Simulation summary

[r2SCAN meta-GGA] Sb substituting for Si at the Σ5 (310)[001] symmetric tilt grain boundary in fluorite CoSi2, substituting on the most open Si site, one solute atom per 0.89 nm² (remark: not checked against measurements): impurity segregation energy with respect to a substitutional lattice site in bulk CoSi2 (negative if bound) = -0.50 eV
[RPBE] copper substituted for silicon at the coincidence interface between silicon-terminated CoSi2(111) and tantalum-terminated WC-structured TaN(0001), A = 0.86 nm² per solute, coincidence lattice of 7:12 surface meshes, azimuthal rotation 10.9°, TaN strained by -2.2% and -2.2% (remark: not checked against measurements; an idealized interface, with no sites tried inside the TaN): impurity segregation energy at the most favourable site with respect to a substitutional lattice site in bulk CoSi2 (negative = exothermic) = -0.69 eV
[r2SCAN meta-GGA] substitution of Si by Al at the coincidence interface formed by the Si-terminated (111) surface of CoSi2 and the (0001) surface of β-Si3N4, solute on an Si site 2.3 Å from the interface, one per 0.49 nm², 4:1 cell match, 0° rotation, Si3N4 strain -1.2% and -1.2% (remark: not checked against measurements; an idealized interface, with no sites tried inside the Si3N4): impurity segregation energy with respect to a substitutional lattice site in bulk CoSi2 (negative if bound) = -0.09 eV